We ran HSE06 on substitutional oxygen on the carbon site in the vicinity of the polar-face 4H-SiC/SiO2 interface (C-terminated (000-1) 4H-SiC/SiO2 interface 2, site 3.6 Å from it on the 4H-SiC side, bonded to 4 Si) (remark: one site in one model; this method missed its lab check) and found that its Fermi contact coupling of 29Si at the atom carrying the most spin, charge state -1 is -27.4 MHz.
We ran HSE06 on Sb on Si's site near the interface of SiO2 on Si(001) (model 3) (d = 1.2 Å from interface 2 into a-SiO2, local coordination 4 × O) (remark: one site in one model; this method missed its lab check) and found that its Fermi contact coupling of 29Si at the atom carrying the most spin, charge state 0 is -437.0 MHz.